DFT results

[HSE06] C3≡Si• dangling bond near the SiO2/4H-SiC(11-20) interface, 0.8 Å into the 4H-SiC from interface 2, total charge +1, reaction: Si-H + H in a bond of the channel → bare Si + H2 (remark: one path at one site in one model; an end point may not be fully relaxed; a higher saddle may be missing; more than one step, with one saddle converged; this method missed its lab check): energy of the transition state relative to the neutral dangling bond alone, H2 in the gas and a hole at the valence edge of 4H-SiC = 0.02 eV